Y2FeAl3 (R-3m) by r2SCAN → nearest neighbours (Fe–Al) 2.71 Å, nearest neighbours (Y–Al) 3.16 Å
LaGa4Al2 (Immm) by r2SCAN → reflectance (450 nm) 59 %, reflectance (550 nm) 63 %, reflectance (633 nm) 63 %, reflectance (650 nm) 63 %
C₃H₆N₆O₅ (P2₁/c) by r2SCAN+rVV10 → electrons per atom (filled shells, C 2p) 1.9, band centre from the valence band top (filled shells, C 2p) -5.28 eV, electrons per atom (filled shells, H 1s) 0.5, band centre from the valence band top (filled shells, H 1s) -7.73 eV, electrons per atom (filled shells, O 2p) 4.3, band centre from the valence band top (filled shells, O 2p) -4.00 eV
ZnInGaSn (F-43m) by r2SCAN → energy of formation 0.20 eV per atom
MnRhAu₂ (I-4m2) by r2SCAN → resistivity times mean free path along worst axis 19.3 ×10⁻¹⁶ Ω m²
Sr₂MgAl₃Ge₄ (P-4m2) by r2SCAN → plasma frequency 5.37 eV, rms Fermi velocity 9.55 ×10⁵ m/s, resistivity times mean free path 17.9 ×10⁻¹⁶ Ω m², lowest plasma frequency 1.55 eV, highest plasma frequency 6.48 eV, resistivity times mean free path along best axis 12.6 ×10⁻¹⁶ Ω m²
Ag₂TiV₂Te₆ (C2/m) by r2SCAN+rVV10 → plasma frequency 1.42 eV, rms Fermi velocity 2.81 ×10⁵ m/s, resistivity times mean free path 91.7 ×10⁻¹⁶ Ω m², lowest plasma frequency 0.70 eV, highest plasma frequency 1.68 eV, resistivity times mean free path along best axis 68.6 ×10⁻¹⁶ Ω m²
Mg₆Ni₂Sn (Immm) by r2SCAN → mean Bader basin volume (Mg) 8.1 Å³, mean Bader basin volume (Ni) 37.0 Å³, mean Bader basin volume (Sn) 49.0 Å³
La₃Te₂S (C2/m) by r2SCAN+rVV10 → electrons per atom (filled shells, La 5d) 2.2, electrons per atom (filled shells, La 4f) 0.2, band centre from the Fermi level (filled shells, La 4f) -2.21 eV, electrons per atom (filled shells, Te 5s) 1.6, band centre from the Fermi level (filled shells, Te 5s) -12.09 eV, electrons per atom (filled shells, Te 5p) 4.4
Ca₃MnNi₈ (R3m) by r2SCAN → elastic constant (C11) 179 GPa, elastic constant (C12) 81.6 GPa, elastic constant (C13) 75.4 GPa, elastic constant (C33) 187 GPa, elastic constant (C44) 43.3 GPa, elastic constant (C14) -6.9 GPa
SrIrGaAl₃ (Pmma) by r2SCAN → interband ε2 (3 eV) 17, interband ε2 (5 eV) 7.2
Ni₃AuAl₂ (P4/mmm) by r2SCAN → plasma frequency 5.71 eV, rms Fermi velocity 5.69 ×10⁵ m/s, resistivity times mean free path 8.93 ×10⁻¹⁶ Ω m², lowest plasma frequency 5.33 eV, highest plasma frequency 5.89 eV, resistivity times mean free path along best axis 8.40 ×10⁻¹⁶ Ω m²
MgPd₅Au₂ (Pbam) by r2SCAN → permittivity at 633 nm (ε1) -8.1, permittivity at 633 nm (ε2) 18
Rb2NpZrO6 (Fm-3m) by r2SCAN+U → mean Bader basin volume (Rb) 20.8 Å³, mean Bader basin volume (Np) 13.8 Å³, mean Bader basin volume (Zr) 10.4 Å³, mean Bader basin volume (O) 13.9 Å³
Cs3PmEr2S6 (C2/m) by r2SCAN+rVV10 → mean Bader charge (Cs) 0.79 e, mean Bader charge (Pm) 1.96 e, mean Bader charge (Er) 1.98 e, mean Bader charge (S) -1.38 e
CuAuZn (I4mm) by r2SCAN → plasma frequency 9.04 eV, rms Fermi velocity 13.0 ×10⁵ m/s, resistivity times mean free path 7.88 ×10⁻¹⁶ Ω m², lowest plasma frequency 9.02 eV, highest plasma frequency 9.09 eV, resistivity times mean free path along best axis 7.64 ×10⁻¹⁶ Ω m²
Li2ZrAs2 (P-3m1) by r2SCAN → resistivity times mean free path along worst axis 473 ×10⁻¹⁶ Ω m²
Ca₂MnBr₆ (P-31m) by r2SCAN+U+rVV10 → net moment 0.00 μB per atom
SrRhZn₂Ga (P4/mmm) by r2SCAN → volume 21.9 Å³ per atom
K₃IBr₂ (P-3m1) by r2SCAN with spin–orbit coupling → valence spin splitting 0.00 meV, valence spin splitting coefficient α 0.00 eV Å, conduction spin splitting 0.00 meV, conduction spin splitting coefficient α 0.00 eV Å
K₃Tm₂BiTe₆ (C2/m) by r2SCAN+rVV10 (remark: 4f levels left out) → energy above hull 3 meV/atom, density 5.68 g/cm³, formation energy with spin-orbit coupling -1.296 eV/atom
K3Na3MgCl8 (R-3m) by r2SCAN+rVV10 → distance to the next valence band 0.00 eV
rock-salt SrSe (Fm-3m) by r2SCAN+rVV10 shifted to the HSE06 gap → onset of direct absorption at 10 per μm 3.83 eV, direct absorption at 589 nm 0.00 per μm, efficiency of an ideal solar cell 0.5 μm thick by direct absorption 0.4 %
CrAsTe₄ (P2/m) by r2SCAN+rVV10 → mean Bader charge (Cr) 0.94 e, mean Bader charge (As) 0.13 e, mean Bader charge (Te) -0.27 e
La₆FeBi₂ (Fm-3m) by r2SCAN+rVV10 → unscreened plasma energy of free electrons 2.97 eV, lowest plasmon 9.94 eV, sunlight absorbed by an opaque piece 44 %, daylight through a 10 nm film 23 %, mean interband ε2 from 800 to 2500 nm 39
Tl₂CuAsO₄ (P2₁/c) by r2SCAN → hole mass (along c) 3.1 m_e, hole mass (along b) 12 m_e
KBe₂NpBr₈ (R-3) by r2SCAN+rVV10 → net moment 0.33 μB per atom
K2PuNb3O12 (R-3m) by r2SCAN → electron density of states mass 1.2 m_e, effective density of conduction states at 300 K 3.5e+19 per cm³, distance to the next conduction band of its spin 0.21 eV, hole mass 3.4 m_e, hole density of states mass 7.5 m_e, effective density of valence states at 300 K 5.1e+20 per cm³
BaNiSb2 (Cmcm) by r2SCAN+rVV10 (remark: metallic, and in good metals electrons carry most of the heat) → bulk over shear modulus 2.03, longitudinal sound speed 3.85 km/s, transverse sound speed 2.10 km/s, mean sound speed 2.34 km/s, Debye temperature 236 K, minimum lattice thermal conductivity 0.51 W/(m K)
Bi₂CuScS₅ (Cmc2₁) by r2SCAN → distance to the next valence band 0.11 eV
Ca2Pt3GaAl4 (P-4m2) by r2SCAN → permittivity at 633 nm (ε1) -13, permittivity at 633 nm (ε2) 18
WFe5 (F-43m) by r2SCAN → interband ε2 (3 eV) 22, interband ε2 (5 eV) 10